Computed values

ordered In<sub>0.8</sub>Ga<sub>0.2</sub>P (space group #82) / r²SCAN+SOC / volume 24.5 Å^3/atom
CdI2-type VI<sub>2</sub> / r²SCAN+rVV10 / volume 32.2 Å^3/atom